crystal  symmetry  system  functional  remark  result
PtPdAuBi  F4̄3m, No. 216  substitutional Pb impurity at the Bi site, substituted fraction x = 1/8  PET-OMAD-S (machine-learned potential)  -  substitution energy 0.1 eV
Ga4NPAs2  I-42m  (100) surface, 10.6 Å film  HISS  -  ionization potential 5.1 eV
WPd4  I4/m  (001) surface, 7.6 Å film  WC  -  density of states within about 0.2 eV of the Fermi level 0.872 states/eV per atom
Pd2Al  Pnma  (100) surface, 10.8 Å film  MEAM (force field)  -  surface energy 1.6 J/m²
Mo2GaB  P63/mmc  -  vdW-DF3-opt2  doubtful: it includes the strain energy of another functional's geometry  formation energy -0.2 eV per atom
TiHfTaSe₆  P3m1, No. 156  neutral interstitial H, calculated in a cell of 36 atoms  r2SCAN+D3(BJ)  -  largest shift of a host atom 0.141 Å
CaY₂Ru(1 1 0) surface  P4/mmm, No. 123  12.0 Å thick film  rev-vdW-DF2  doubtful  density of states within about 0.2 eV of the Fermi level 0.927 states/eV per atom
CuBC₄N₄  P4̄3m, No. 215  substitutional Ti impurity at the Cu site, substituted fraction x = 1/4  r²SCAN  -  net spin moment of the cell 3 μB